Computed values

PBE+D3(BJ) predicts that an ultrathin sheet of GaS (gallium monosulfide) (space group P-6m2, no. 187) (2 layers thick) has an ionization energy of 5.98 eV. When GaS (P63/mmc) is measured, the ionisation energy is 6.5 eV.